compound; space group; functional; remark; result
MgYPdAg; F-43m; GGA-PBEsol; -; "elastic constant C44 20.82 GPa; Poisson's ratio (Hill average) 0.389; longitudinal speed of sound in a polycrystal 4.034 km/s; transverse speed of sound in a polycrystal 1.721 km/s; elastic Debye temperature 215.3 K"
trigonal Al10 Nb1 W1; P312; PET-OMat-S (machine-learned potential); -; "elastic constant C44 106.4 GPa; Poisson's ratio (Hill average) 0.176; longitudinal speed of sound in a polycrystal 6.960 km/s; transverse speed of sound in a polycrystal 4.365 km/s; elastic Debye temperature 569.9 K"
tetragonal B1 N2 Na2 Rb1; I4/mmm; PET-MAD-S 1.6 (machine-learned potential); -; "elastic constant C44 10.59 GPa; Poisson's ratio (Hill average) 0.315; longitudinal speed of sound in a polycrystal 4.822 km/s; transverse speed of sound in a polycrystal 2.504 km/s; elastic Debye temperature 333.9 K"
rhombohedral Al1 Ni1 O3; R-3; GGA-PBEsol; -; "elastic constant C44 38.55 GPa; largest spin moment on one atom 0.788 μB"
tetragonal As1 F5 Fr2 O1; I4mm; GGA-PBEsol; -; "elastic constant C44 5.87 GPa; Poisson's ratio (Hill average) 0.347; longitudinal speed of sound in a polycrystal 2.114 km/s; transverse speed of sound in a polycrystal 1.023 km/s; elastic Debye temperature 123.1 K"
tetragonal Ba1 Co1 Cu1 P2; I-4m2; SevenNet-l3i5 (machine-learned potential); -; "elastic constant C44 41.06 GPa; Poisson's ratio (Hill average) 0.304; longitudinal speed of sound in a polycrystal 4.792 km/s; transverse speed of sound in a polycrystal 2.543 km/s; elastic Debye temperature 319.4 K"
rhombohedral Ge1 Sr2 Zn3; R-3m; SevenNet-l3i5 (machine-learned potential); doubtful: it relaxed to a cell whose proportions differ from the given one's by over 8%; "elastic constant C44 19.94 GPa; Poisson's ratio (Hill average) 0.305; longitudinal speed of sound in a polycrystal 3.283 km/s; transverse speed of sound in a polycrystal 1.740 km/s; elastic Debye temperature 203.2 K"
tetragonal Cd1 Zr4; I4/mmm; MACE-MPA-0 (machine-learned potential); -; "elastic constant C44 50.33 GPa; Poisson's ratio (Hill average) 0.349; longitudinal speed of sound in a polycrystal 4.212 km/s; transverse speed of sound in a polycrystal 2.027 km/s; elastic Debye temperature 239.4 K"
tetragonal Al2 Mo1 W5; P-4m2; PET-OMAD-S (machine-learned potential); -; "elastic constant C44 106.1 GPa; Poisson's ratio (Hill average) 0.274; longitudinal speed of sound in a polycrystal 5.346 km/s; transverse speed of sound in a polycrystal 2.985 km/s; elastic Debye temperature 399.8 K"
rhombohedral La1 Mg1 Pd2; R-3m; MACE-MPA-0 (machine-learned potential); -; "elastic constant C44 27.98 GPa; Poisson's ratio (Hill average) 0.327; longitudinal speed of sound in a polycrystal 3.871 km/s; transverse speed of sound in a polycrystal 1.964 km/s; elastic Debye temperature 233.2 K"
Cd4HgSSe4; R3m; PET-OMat-S (machine-learned potential); -; "elastic constant C44 13.23 GPa; Poisson's ratio (Hill average) 0.348; longitudinal speed of sound in a polycrystal 3.403 km/s; transverse speed of sound in a polycrystal 1.644 km/s; elastic Debye temperature 178.4 K"
tetragonal La2 N1; P4/mmm; SevenNet-0 (machine-learned potential); -; "elastic constant C44 25.83 GPa; Poisson's ratio (Hill average) 0.312; longitudinal speed of sound in a polycrystal 3.734 km/s; transverse speed of sound in a polycrystal 1.951 km/s; elastic Debye temperature 224.0 K"